Formula, Space group, System, Functional, Remark, Result, experimental value
LaCd₅, P6/mmm, -, PET-OMat-S (machine-learned potential), -, compression modulus 54 GPa, -
MoVSe4, P-6m2, -, rVV10, -, lowest zone-centre optic mode frequency (negative when imaginary) 23.01 1/cm, -
Ca₃Al₂O₆, I4/mmm, -, r²SCAN, -, CBM effective mass 0.61 m_0, -
TaHfMoS₆, P3m1, on the lattice of TaTiMoS6, PBEsol, -, "near-Fermi-level density of states (DOS, window half-width ≈ 0.2 eV) 0.349 states/eV per atom", -
CuBiS₂, I-42d, -, TASK, -, computed band-gap energy 0.97 eV, CuBiS2 (Pnma): band gap = 1.65 eV
Hf₂CuAg, Cmm2, -, optB88-vdW, doubtful: it includes the strain energy of another functional's geometry, mixing energy relative to HfCu and HfAg in the P4/nmm structure 13.89 meV/atom, -
Al₄CN₂O, I-42m, -, HSE06, -, computed smallest valence-to-conduction band gap at the same k-point 3.618 eV, -
Fe6Al3VSi2, Cmmm, +1.6% uniaxial strain along [001], HSE06, -, cell volume per atom 10.9 A^3/atom, -
Cd₂YAsO₆, R3, -, vdW-DF3-opt2, -, hole effective mass (harmonic mean over directions) 2.778 m_0, -
Al₂B₆N₅P₃, P3m1, -, r²SCAN, without LO-TO splitting, highest-frequency Γ mode without LO–TO splitting 1118 1/cm, -
ZrAu, P4/mmm, on the lattice of TiAu, r²SCAN, -, avg. NN distance rNN 2.864 Å; average of the 12 shortest interatomic distances from the Zr site 2.865 Å, -
BaSr3Hf4O12, P4/mmm, -, MVS, -, CBM effective mass 0.49 m_0, -
MnFe₂Ni, P4/mmm, at 2.5 GPa, HSEsol, without LO-TO splitting, highest-frequency Γ mode without LO–TO splitting 309 1/cm, -
PdSnSe₂, R-3m, -, PBEsol, without LO-TO splitting, highest-frequency Γ mode without LO–TO splitting 149 1/cm, -
Cs₂POF₅, I4mm, -, HSE06, -, computed smallest valence-to-conduction band gap at the same k-point 6.444 eV, -
In₂Ga₅As₇, R3m, -, HSEsol, -, computed band-gap energy 0.73 eV, -
Sr2MgTe3, P-3m1, -, PBEsol, -, θD from the mean sound velocity 216.3 K, -
scheelite-type AgTcO4, I41/a, -, PBEsol, -, elastic tensor component C33 73.03 GPa; elastic tensor component C44 9.14 GPa; ν (Hill average) 0.401; longitudinal acoustic velocity (polycrystalline average) 3.392 km/s; aggregate shear-wave velocity VS 1.380 km/s; θD from the mean sound velocity 197.6 K, -
RbAu2PS4, I222, -, HISS+SOC, without LO-TO splitting, highest-frequency Γ mode without LO–TO splitting 570 1/cm, -
SnHgSeTe, Pmc21, -, SCAN+rVV10, -, computed band-gap energy 0.00 eV, -
ordered GaAs₀.₅Sb₀.₅, Cm, -1.5% uniaxial strain along [100], r²SCAN, -, computed smallest valence-to-conduction band gap at the same k-point 0.503 eV, "unstrained GaAs0.5Sb0.5 (alloy, F-43m): band gap = 0.81 eV"
VFeP, P63/mmc, -, r²SCAN, -, compression modulus 246 GPa, -
ordered In₀.₅Ga₀.₅As₀.₂₅Sb₀.₇₅, Cm, at 3 GPa, HSE06, -, cell volume per atom 28.8 A^3/atom, -
Nb₃Ta₄Mo, P4/mmm, -, MGGAC, -, "near-Fermi-level density of states (DOS, window half-width ≈ 0.2 eV) 1.217 states/eV per atom", -